Calculated properties

Compound, Symmetry, Case, Functional, Remark, Result
Ga1 N1, -, "iron–zinc defect pair (Fe(Ga)–Zn(Ga)), charge 0, spin 2, about C1 symmetry, nucleus: Zn with 4 N at 1.99 to 2.13 Å, part of the defect, 3.19 Å from the atom with the most spin", DD-PBE0 on HSE06 geometries, the isotropic part lacks core polarization, isotropic hyperfine coupling constant of ⁶⁷Zn 5.78 MHz; b(⁶⁷Zn) (hyperfine convention A∥ = a + 2b) -0.35 MHz
a-SiC:H with 42 at.% H (modeled as Si40C44H60), -, "reaction Si-C + HCl → Si-Cl + H-C of one molecule with one Si-C bond, at one 1.89 Å bond picked for a low product, with the attacked Si bonded to 4 C, and the leaving C to 1 H and 3 Si at angles of 84°, 113° and 116° to the bond, with the molecule beside it, before it reacts", r2SCAN+rVV10, the glass is a bond-switching model, "leaving-group distance d(Si–C_lg) at the attacked Si 1.89 Å; distance of the molecule's chlorine atom from the attacked silicon atom 5.85 Å; Cl–H distance (Cl from the molecule, H the transferred atom) 1.32 Å; separation between the departing carbon and the hydrogen being transferred 7.05 Å"
α-cristobalite SiO2(101) with a single-silanol density of 4.9 nm⁻², -, "band of the bend of OH bonded to Hf and Si (one mode per cell) at the reacting site after the step O-HfI3* + H2O → O-HfI2(OH)* + HI (earlier: HfI4 binds at O-H and loses I as HI), slab model with a cell area of 1.6 nm²", DFT-PBEsol, such values missed their lab check in r2SCAN+rVV10; the product may have lower forms, harmonic frequency 1274 cm^-1
SiH2C(CH3)(NCH3)2* dissociation to SiHC(CH3)(NCH3)2* and H* on NiSi(010) with mixed Ni/Si termination (indexed with b < a < c), -, -, harmonic transition-state theory on rev-vdW-DF2, this method missed its lab check on barriers, "log₁₀ of the forward rate constant kf (s⁻¹) at 200 °C 9.1; log₁₀ of the forward rate constant kf (s⁻¹) at 300 °C 9.9; log₁₀ of the forward rate constant kf (s⁻¹) at 400 °C 10.5; log10(k_rev/s⁻¹) at 300 °C, per site at unit coverages 9.1"
clean TiN(100), -, "surface Ti atom (bonded to 5 N, and to C of the adsorbate; 0.1 Å above the adsorbate-free surface's top heavy atom) beside the adsorbed product of the step AlMe2(OiPr) → AlMe(OiPr)* + Me*, adsorbate coverage of 0.86 per nm²", r2SCAN on r2SCAN+rVV10 geometries, the program warned about the relaxation's electronic state; the product may have lower forms, "ground-state q_Bader(Ti) 1.91 e; Q_Bader of Ti (final state, incl. core-hole charge) 1.52 e"
a shorted capacitor of tetragonal (P4mm) PbZr0.5Ti0.5O3 (001) between Co-ended CoAl(001) electrodes, -, "16 cation planes thick, ending in (Zr,Ti)O2 below and PbO above, ordered alloy, CsCl-type CoAl strained to fit the film, abrupt single-domain model", RPBE on r2SCAN+rVV10 geometries, not checked against measurements; an energy is sensitive to spin, "energy asymmetry between the polar states, E(Pup) − E(P_down) -0.32 J/m2"
Ag(100) + 9.0 O/nm² (adsorbed on the bare surface), -, "removal of one surface atom as Ag(g), in-plane supercell area: 1.33 nm2", rev-vdW-DF2//r2SCAN+rVV10, "not checked against measurements; a rebuilt layer, which a real surface needn't reach; an upper bound", "minimum removal energy over the sites sampled, any ligands coming from the surface 3.11 eV"
a-Al2O3/a-InGaZn4O7 stack, -, "O vacancy with added N (charge -1; 0.9 Å into the amorphous InGaZn4O7 from the interface; nearest its centre are N at 0.0 Å, Al at 1.9 Å and Ga at 1.9 Å) in a stack", PBEsol on HSE06 geometries, atoms' shifts narrowly missed their lab check; one small model of the interface, "initial-state ΔBE(O 1s) due to the defect (single atom, lower ΔBE of 2 site types 3.4 Å from defect center) -0.41 eV; initial-state O 1s core-electron binding energy shift (ΔCEBE) induced by the defect on one atom lying 3.4 Å from its centre, the higher in value of 2 classes at that radius -0.18 eV; defect-induced O 1s core-level binding-energy shift without final-state effects, for an individual atom 3.5 Å from the defect centre -0.11 eV"
bare W(110) surface, -, "surface W atom (bonded to 10 W, and to 2 C and Ru of the adsorbate; level with the adsorbate-free surface's top heavy atom) beside the adsorbed product of the step Ru(dmbd)(CO)3 → Ru(dmbd)(CO)2* + CO* (dmbd = 2,3-dimethylbutadiene), adsorbate coverage of 0.88 per nm²", r2SCAN on r2SCAN+rVV10 geometries, the product may have lower forms, "ground-state q_Bader(W) 0.50 e; Q_Bader of W (final state, incl. core-hole charge) -0.10 e"
CeF2(OH)(H2O)5⁺ (aq), -, "triangular dodecahedral, 2S+1 = 1", B3LYP-D4/C-PCM with no outer waters, -, cerium–fluorine bond length 2.126 Å; Ce–OH bond length 2.122 Å; shortest cerium–water bond length 2.546 Å; longest Ce–OH2 bond length 2.617 Å
single Ni atom adsorbed at the B step edge (triangular microfacet) of Cu(111), -, -, transition-state theory on RPBE with r2SCAN+rVV10's prefactor, "the same calculation in r2SCAN+rVV10 missed its lab check on barriers; the prefactor is assumed, and may be tenfold off", rate constant k(25 °C) per path for descent of the step by the exchange mechanism 4.6e+10 s⁻¹; rate constant k(100 °C) per path for descent of the step by the exchange mechanism 9.9e+10 s⁻¹
"AlN(0001), with three F for every four top Al atoms", -, "surface Al atom (bonded to 3 N, and to F of the adsorbate; 1.7 Å below the adsorbate-free surface's top heavy atom) beside reacted CF2 (split into C (on Al and N) and 2 × F (on Al)), coverage 1.00 per nm²", PBEsol ΔSCF on r2SCAN+rVV10 geometries, "its lab check passed, but had no case like this; the slab has an unscreened polarization field; the slab's own field lowers the top's lines by roughly 0.55 eV against the substrate's; other products may be lower", ΔEB(Al 2p3/2) relative to the substrate line -0.08 eV
"hydroxylated wurtzite ZnO(0001), with 5.6 bridging OH per nm²", -, "surface O atom (bonded to 2 H and Zn; donating an H bond to O; 0.6 Å above the adsorbate-free surface's top heavy atom) beside reacted TaCl5 (split into Cl4Ta (on O and Zn) and Cl (on Zn)), coverage 0.92 per nm²", r2SCAN ΔSCF on r2SCAN+rVV10 geometries, "its lab check passed, but had no case like this; the slab has an unscreened polarization field; the slab's own field lowers the top's lines by roughly 0.2 eV against the substrate's; other products may be lower", binding energy Eb of the oxygen 1s level with respect to the vacuum level of the surface without adsorbates (calibrated to one measured line) 536.88 eV; ΔEB(O 1s) relative to the substrate line 3.60 eV; O 1s initial-state shift vs. the substrate line 1.62 eV
amorphous In-Zn oxide (In:Zn = 1:5), -, "O atom (bonded to 1 In and 3 Zn; 3.66 Å from the defect) at interstitial H (charge -1; as a hydroxyl; nearest metals Zn at 2.3 Å, Zn at 2.5 Å, Zn at 2.5 Å, Zn at 2.5 Å and In at 2.8 Å)", DFT-r2SCAN, "such values missed their lab check; a learned potential made the glass; it may ionize in a larger cell; metals trap two of the electrons, and in HSE06 such forms are almost never as stable as charge +1; includes a lasting rearrangement of the glass", electric quadrupole coupling constant C_Q of the O-17 nucleus -2.57 MHz; ηQ 0.33
C1 Si1, "F-43m, No. 216", "Nb on Si's site at the perfect screw dislocation, Burgers vector 1/2⟨110⟩, line along ⟨110⟩, core structure: glide set, reconstructed with a double period, one defect per 12.3 Å of line", DFT-r2SCAN, this method missed its lab check in Si, "defect–dislocation binding energy for q = +1, positive for attraction 1.25 eV"
alpha-Al2O3, -, "tantalum at an interstitial site, μ_tot(q = -1) = 2 μB, μ_tot(q = -2) = 1 μB, q = -2 in a metastable atomic configuration", DFT-HSE06, one charge is never the lowest (negative U); the spin is unsure; such values missed their lab check, "energy released on relaxing charge state -1 from the equilibrium geometry of charge state -2 to its own 1.13 eV; SHR in charge state -1, from the geometry of charge state -2 19; effective harmonic phonon energy of the q = -1 potential energy curve in the -1/-2 configuration coordinate diagram 47 meV; energy released on relaxing charge state -2 from the equilibrium geometry of charge state -1 to its own 1.11 eV; SHR in charge state -2, from the geometry of charge state -1 19; effective harmonic phonon energy of the q = -2 potential energy curve in the -1/-2 configuration coordinate diagram 47 meV"
1L WSe2 covered by amorphous HfO2, -, Se atom (bonded to 3 W at 2.51 to 2.52 Å; 3.1 Å from the defect's centre; 1.6 Å into the monolayer WSe2 from the interface) at an O dangling bond (backed by two Hf) with F in place of the O (charge 0; 1.4 Å into the amorphous HfO2 from the interface) in a stack, HSE06 ΔSCF on HSE06+D3(BJ) geometries, atoms' shifts narrowly missed their lab check; one small model of the interface, Se 3d BE shift vs. the same atom without the defect -0.21 eV
beta-Si3N4, -, "aluminum–oxygen defect pair (Al(Si)–O(N)), most stable geometry for each charge state", DD-r2SCAN, not checked against measurements, "relaxation volume in charge state 0 2.5 Å^3; biaxial strain coefficient of the formation energy, (001) plane, tensile strain positive, charge state q = 0 -39 meV/%; strain derivative of the defect formation energy for uniaxial stress along [100] (tensile strain positive), charge state 0, minimum over defect orientations -29 meV/%; strain derivative of the defect formation energy for uniaxial stress along [100] (tensile strain positive), charge state 0, maximum over defect orientations 7 meV/%"
vitreous Na2Si2O5, -, "one N2 molecule, transition state at a single cell's bottleneck: centre to nearest atom of the empty glass 0.74 Å, shortest guest–glass separation N···Na 2.34 Å", r2SCAN+rVV10, "a learned potential made the glass; bonds of the glass change; what the saddle joins is unconfirmed; the barrier is only a lower bound for its path; one of the path's saddles is unconfirmed, so the barrier may be too low; a lower path may be missing", net Bader charge on the molecule -0.06 e; molecular bond length 1.114 Å; largest shift in position of a host atom 1.73 Å; E_strain (glass) 0.96 eV
atomic fluorine incorporated interstitially just below the Si-terminated (10-12) facet of TaSi2, -, "weakest-bound F at 9.8 atoms/nm² (10/cell), most stable site at 2.15–4.3 Å depth, others still adsorbed", r2SCAN+rVV10 on rescaled rev-vdW-DF2 geometries, "the same calculation in rev-vdW-DF2 missed its lab check on pure metals; the layer reconstructs the surface, and other reconstructions may be lower; metastable, as a structure with a displaced host atom lies lower; reference state: metastable, as a structure with a displaced host atom lies lower", E − E(F on surface) 3.33 eV
rhombohedral MoS2, -, silver at an interstitial site, DFT-HSE06, -, "nearest-neighbour Ag–S distance, charge state +1 2.47 Å; nearest-neighbour Ag–S distance, charge state 0 2.47 Å"
Si–Ge bond cleavage in Si(OH)3-Ge(GeH3)3 (a cluster model of SiGe) by HF2⁻ in aqueous solution, -, "associative attack at 1 molar etchant, with 3 more water molecules included explicitly", PBE0-D3(BJ)/SMD//B3LYP-D4, this method missed its lab check, "ΔGRC relative to isolated reactants (T = 25 °C) -2.0 kJ/mol; free energy of the Si–F bond-forming transition state TS1 relative to the isolated reactants at 25 °C 55.4 kJ/mol; G_rel of the 1st intermediate (adduct, T = 25 °C, referenced to separated reactants) 28.9 kJ/mol; Gibbs free energy change ΔG on going from the separated reactants to the second TS (Si–Ge scission) at 25 °C 29.1 kJ/mol; relative free energy of the bond-cleaved second intermediate bearing a new group on its center (25 °C, sum of isolated reactants set to zero) -9.7 kJ/mol; ΔG(TS3, 3 H transfers) vs. separated reactants at 25 °C 17.3 kJ/mol"
Mg1 O1, -, "lithium–nitrogen defect pair (Li(Mg)–N(O)), charge 0, spin 1, about C2v symmetry, nucleus: O with 6 Mg at 2.09 to 2.13 Å, 2.96 Å from the atom with the most spin, mean of 4 alike", r2SCAN on HSE06 geometries, in a test radical the isotropic part was over 25% off the all-electron value, isotropic hyperfine interaction with the oxygen-17 nucleus -2.99 MHz; ¹⁷O anisotropic hfi parameter (A∥ − a)/2 -3.21 MHz
amorphous ternary oxide containing gallium and zinc in a mole ratio of 5 to 1, -, "Ga atom (bonded to 4 O at 1.83 to 1.85 Å) (the lower in coupling of 2 such), defect-free, melt-quenched sample 6", r2SCAN with semicore states, "such values missed their lab check; a learned potential made the glass; the sign means little, as η is near 1", ⁷¹Ga quadrupole coupling C_Q (eQV_zz/h) 13.7 MHz